Calculated properties

[transition-state theory on rev-vdW-DF2//r²SCAN+rVV10] methylated amorphous SiO2 (a model of SiOCH), with 2.8 Si-CH3 and 1.4 OH per nm², reaction [CHO2]* + Ru(tmm)(CO)3 → [CHO2]Ru(tmm)(CO)2* + CO (Ru(tmm)(CO)3 = tricarbonyl(trimethylenemethane)ruthenium) at a full inhibitor layer of HCOOH (bound by HCOOH + OH* → CHO2* + H2O; 1.4 per nm²), 1.45 nm² cell, gas at 10 Pa (remark: not checked against measurements; an unconfirmed saddle; one patch of a glass that a learned potential made; the slab may have a lower form; with estimated vibrations): base-10 logarithm of the unimolecular rate constant from the adsorbed state in s⁻¹ at 250 °C = -5.0
[transition-state theory on rev-vdW-DF2//r²SCAN+rVV10] amorphous Al2O3 with 7.2 OH per nm², reaction O-H* + MoO2Cl2 → O-MoO2Cl* + HCl at a full inhibitor layer of hexanethiol (bound by HexSH + OH* → C6H13S* + H2O; 4.5 per nm²), less one molecule per cell,, 1.11 nm² cell, gas at 10 Pa (remark: not checked against measurements; from a constrained structure, not a true saddle; one patch of a glass that a learned potential made; the slab has a lower form; with estimated vibrations): base-10 logarithm of the unimolecular rate constant from the adsorbed state in s⁻¹ at 400 °C = 5.4
[transition-state theory on rev-vdW-DF2//r²SCAN+rVV10] clean ruthenium (0001) surface, reaction [C2H5O]* + Hf(OtBu)4 → OtBu* + [C2H5O]Hf(OtBu)3 (Hf(OtBu)4 = tetrakis(tert-butoxo)hafnium) at a full inhibitor layer of ethanol (bound by EtOH → C2H5O* + ½ H2; 5.7 per nm²), less one molecule per cell,, 1.57 nm² cell, gas at 10 Pa (remark: not checked against measurements; an unconfirmed saddle; with estimated vibrations): base-10 logarithm of the unimolecular rate constant from the adsorbed state in s⁻¹ at 250 °C = -8.5
[transition-state theory on optB88-vdW//r²SCAN+rVV10] Cu2O(100) slab with 5.6 bridge-bonded OH per nm² (native Cu oxide model), reaction O-[C3H9Si]* + HfCl4 → O-HfCl3* + [C3H9Si]Cl at a full inhibitor layer of (dimethylamino)trimethylsilane (bound by SiMe3(NMe2) + H* → SiC3H9* + C2H7N; 2.8 per nm²), less one molecule per cell,, 1.43 nm² cell, gas at 10 Pa (remark: not checked against measurements; with estimated vibrations): base-10 logarithm of the unimolecular rate constant from the adsorbed state in s⁻¹ at 250 °C = -8.6
[transition-state theory on optB88-vdW//r²SCAN+rVV10] clean molybdenum (110) surface, reaction SiMe2(nBu)(NMe2) → SiMe2(nBu)* + NMe2* (SiMe2(nBu)(NMe2) = butyl(dimethylamino)dimethylsilane), 1.12 nm² cell, gas at 10 Pa (remark: r2SCAN+rVV10 missed its lab check on sticking probabilities; crowded by its periodic images; with estimated vibrations): base-10 logarithm of the unimolecular rate constant from the adsorbed state in s⁻¹ at 250 °C = 5.9
[transition-state theory on rev-vdW-DF2//r²SCAN+rVV10] clean tungsten (110) surface, reaction [C5H14NSi]* + Hf(NMe2)4 → NMe2* + [C5H14NSi]Hf(NMe2)3* (Hf(NMe2)4 = tetrakis(dimethylamido)hafnium) at a full inhibitor layer of (dimethylamino)trimethylsilane (bound by SiMe3(NMe2) → SiC5H14N* + ½ H2; 2.0 per nm²), 1.48 nm² cell, gas at 10 Pa (remark: not checked against measurements; with estimated vibrations): base-10 logarithm of the unimolecular rate constant from the adsorbed state in s⁻¹ at 250 °C = -14.4
[transition-state theory on rev-vdW-DF2//r²SCAN+rVV10] bare TiN(100) slab, reaction [C5H7O2]* + HfCl4 → Cl* + [C5H7O2]HfCl3* at a full inhibitor layer of acetylacetone (enol) (bound by Hacac → C5H7O2* + ½ H2; 3.4 per nm²), 1.78 nm² cell, gas at 10 Pa (remark: not checked against measurements; an unconfirmed saddle; with estimated vibrations): base-10 logarithm of the unimolecular rate constant from the adsorbed state in s⁻¹ at 250 °C = 0.1
[transition-state theory on rev-vdW-DF2//r²SCAN+rVV10] clean copper (111) surface, reaction [C4H9S]* + Hf(NO3)4 → NO3* + [C4H9S]Hf(NO3)3 at a full inhibitor layer of butanethiol (bound by BuSH → C4H9S* + ½ H2; 6.1 per nm²), 1.48 nm² cell, gas at 10 Pa (remark: not checked against measurements; a surface atom is drawn up, over an unknown barrier; an inhibitor lifts off the surface, over an unknown barrier; from a constrained structure, not a true saddle; includes a rearrangement of the surface; the top may be a constrained point on the way into the layer; with estimated vibrations): base-10 logarithm of the unimolecular rate constant from the adsorbed state in s⁻¹ at 250 °C = -14.6
[transition-state theory on optB88-vdW//r²SCAN+rVV10] a-TiO2 (4.1 OH/nm²), reaction [C6H5N]H* + Ti(NMe2)4 → [C6H5N]Ti(NMe2)3* + HNMe2 (Ti(NMe2)4 = tetrakis(dimethylamido)titanium) at a full inhibitor layer of aniline (bound by aniline + OH* → C6H6N* + H2O; 2.7 per nm²), 1.46 nm² cell, gas at 10 Pa (remark: not checked against measurements; one patch of a glass that a learned potential made; with estimated vibrations): base-10 logarithm of the unimolecular rate constant from the adsorbed state in s⁻¹ at 250 °C = -3.3
[transition-state theory on rev-vdW-DF2//r²SCAN+rVV10] a-HfO2 (6.7 OH/nm²), reaction O-H* + HfCl4 → O-HfCl3* + HCl at a full inhibitor layer of ethanol (bound by EtOH + OH* → C2H5O* + H2O; 5.9 per nm²), 1.19 nm² cell, gas at 10 Pa (remark: not checked against measurements; one patch of a glass that a learned potential made; with estimated vibrations): base-10 logarithm of the unimolecular rate constant from the adsorbed state in s⁻¹ at 250 °C = -3.4
[transition-state theory on rev-vdW-DF2//r²SCAN+rVV10] bare C54-TiSi2(001), reaction RuCpEt(CO)2 → Ru(C5H5)(CO)2* + Et* (RuCpEt(CO)2 = dicarbonyl(cyclopentadienyl)(ethyl)ruthenium), 1.57 nm² cell, gas at 10 Pa (remark: this method missed its lab check on sticking probabilities; a higher saddle may lie on the way; includes a rearrangement of the surface; the adsorbed molecule has a nearly broken bond; the slab has a lower form; with estimated vibrations): base-10 logarithm of the unimolecular rate constant from the adsorbed state in s⁻¹ at 250 °C = 1.6
[transition-state theory on rev-vdW-DF2//r²SCAN+rVV10] amorphous Si3N4 with 4.3 NH2 and 4.3 NH per nm², reaction [C2H3O2]* + HfCl4 → Cl* + [C2H3O2]HfCl3 at a full inhibitor layer of acetic acid (bound by AcOH + NH2* → C2H3O2* + NH3; 4.3 per nm²), less one molecule per cell,, 1.16 nm² cell, gas at 10 Pa (remark: not checked against measurements; its edge-sharing tetrahedra may be unusually reactive; one patch of a glass that a learned potential made; the slab has a lower form; with estimated vibrations): base-10 logarithm of the unimolecular rate constant from the adsorbed state in s⁻¹ at 250 °C = -8.6
[transition-state theory on ωB97M-V//r²SCAN+rVV10] hydroxylated monoclinic ZrO2(-111) with 4.5 bridging OH nm⁻², reaction O-H* + MoO2Cl2 → O-MoO2Cl* + HCl at a full inhibitor layer of butanal (bound by butanal + H* → C4H9O*; 3.0 per nm²), 1.33 nm² cell, gas at 10 Pa (remark: not checked against measurements; a lower path may exist; from a constrained structure, not a true saddle; the top may be a constrained point on the way into the layer; with estimated vibrations): base-10 logarithm of the unimolecular rate constant from the adsorbed state in s⁻¹ at 400 °C = 5.2
[transition-state theory on HSE06-D3(BJ)//r²SCAN+rVV10] amorphous MoO3 slab with a surface OH density of 4.1 per nm², modeling the native oxide on molybdenum, reaction MoCl5 → MoCl4* + Cl* at a full inhibitor layer of 3-hexyne (bound by hexyne + H* → C6H11*; 2.7 per nm²), less one molecule per cell,, 1.46 nm² cell, gas at 10 Pa (remark: not checked against measurements; its electronic state is in doubt; one patch of a glass that a learned potential made; the top may be a constrained point on the way into the layer; with estimated vibrations): base-10 logarithm of the unimolecular rate constant from the adsorbed state in s⁻¹ at 400 °C = 10.8